When the reaction C8H11O2Si* + H* → C6H6 + C2H6O2Si* at a full inhibitor layer of trimethoxy(phenyl)silane (bound by SiPh(OMe)3 + H* → SiC8H11O2* + CH4O; 2.1 per nm²) on amorphous SiO<sub>2</sub> with 4.1 OH per 100 Å² of surface (1.45 nm² supercell) is calculated with transition-state theory on r²SCAN+rVV10 (remark: this method missed its lab check on layers' densities and losses; one patch of a glass that a learned potential made; the slab has a lower form), the log10 of the desorption rate constant of the gaseous product in s⁻¹ at 250 °C is 11.5. When the reaction C4H12NSi* + H2O → C4H13NOSi + H* at a full inhibitor layer of bis(dimethylamino)dimethylsilane (bound by SiMe2(NMe2)2 + H* → SiC4H12N* + C2H7N; 2.0 per nm²) on β-Si<sub>3</sub>N<sub>4</sub>(0001) slab carrying 6.0 OH and 6.0 NH surface groups per nm² (1.50 nm² supercell, gas pressure 10 Pa) is calculated with transition-state theory on r²SCAN+rVV10 (remark: this method missed its lab check on layers' densities and losses; the slab has a lower form), the log10 of the desorption rate constant of the gaseous product in s⁻¹ at 250 °C is 9.4 and the log10 of the reaction probability per impingement at T = 250 °C is -15.0.